DFT results

In2SSe2 in Cm was studied in r2SCAN, where its hole effective mass (harmonic mean over directions) equals 0.993 m₀.
Within HSE06, ZnC2N2S2 in C2/m (remark: doubtful) is found to have a hole effective mass (harmonic mean over directions) of 0.989 m₀.
Within r2SCAN, CaCsBr2Cl in Cmmm (remark: doubtful) is found to have a hole effective mass (harmonic mean over directions) of 1.361 m₀.
CoPdNiCs2S4 in C2/m was studied in r2SCAN (remark: doubtful), where its hole effective mass (harmonic mean over directions) equals 3.884 m₀.
TiAl4O8 in C2/m was studied in LDA, where its hole effective mass (harmonic mean over directions) equals 3.728 m₀.
CdSr2S3 in Immm was studied in PBEsol (remark: doubtful), where its hole effective mass (harmonic mean over directions) equals 0.623 m₀.
Within vdW-DF2, RbInSnBr6 in P312 (remark: doubtful) is found to have a hole effective mass (harmonic mean over directions) of 4.989 m₀.
Within r2SCAN, SrRbCO3F in P-6m2 (remark: doubtful) is found to have a hole effective mass (harmonic mean over directions) of 1.995 m₀.